DFT results

Crystal	Symmetry	Functional	Density of states within about 0.2 eV of the Fermi level [states/eV per atom]	Mean Fermi velocity [10⁵ m/s]
Ti2CN	Pmm2	GGA-PBE	0.740	2.297